First-principles data

When LaMoGa in Imma is calculated with r2SCAN, the formation energy is -0.22 eV per atom.